| formula | system | theory | remark | ⁶⁹Ga A-tensor eigenvalue of least magnitude [MHz] | gallium-69 hyperfine parameter along the principal axis of second-strongest coupling [MHz] | principal value of A(⁶⁹Ga) with the greatest magnitude [MHz] |
|---|---|---|---|---|---|---|
| wurtzite GaN | complex of substitutional Be on the Ga site and substitutional Zn on the Ga site (Be_Ga–Zn_Ga), charge -1, spin 1/2, about C1 symmetry, nucleus: Ga with 4 N at 1.94 to 1.97 Å, 3.45 Å from the atom with the most spin | HSE | the isotropic part lacks core polarization | -14.1 | -15.4 | -15.8 |